With TASK, we obtain for C on Si's site near the interface of nitrided SiO2 on the polar faces of 4H-SiC (3.9 Å into the 4H-SiC from interface 2, the C face, (000-1), of 4H-SiC against nitrided SiO2, at a site bonded to 4 C) (remark: one site in one model; one charge is only metastable; the same calculation in HSE06 missed its lab check) a transition level above valence band of 4H-SiC (+1/0) of -0.50 eV and a transition level above valence band of 4H-SiC (0/-1) of 3.23 eV.